Crystal; Symmetry; System; Theory; Remark; Result
3C-SiC; F-43m; Cl on C's site, net spin 1 μB at charge +2 and 0 μB at charge +1; DD-r2SCAN; such barriers missed their lab check, and real ones can be far lower; "classical electron capture barrier at charge +2 from the configuration coordinate diagram 0.51 eV; Marcus barrier for conduction-band electron capture by the +2 charge state 0.47 eV"
corundum (aluminum oxide); -; vanadium at the Al position, spin magnetic moments of 1 and 2 μB in charge states +1 and 0, respectively; r²SCAN; "from an extrapolated curve; such barriers missed their lab check, and real ones can be far lower"; classical hole capture barrier at charge 0 from the configuration coordinate diagram 0.35 eV
β-Ga2O3; C2/m; N on O's site next to a vacancy of Ga, on the Ga site with 4 O neighbours at a mean 1.84 Å and the O site with 3 Ga neighbours at a mean 1.87 Å, net spin 1 μB at charge -1 and 0 μB at charge -2, in a metastable form at charge -1; DD-r2SCAN; "one charge is never the lowest (negative U); the host also self-traps holes; from an extrapolated curve; such barriers missed their lab check, and real ones can be far lower"; classical hole capture barrier at charge -2 from the configuration coordinate diagram 0.50 eV